Computed values

formula; symmetry; case; theory; cell volume per atom [Å³ per atom]
TiNb2TaC4; P2/m; +1.5% uniaxial strain along [100]; r2SCAN; 11.1
rhombohedral Ga4BAs5; #160; -; PET-OMAD-S (machine-learned potential); 20.8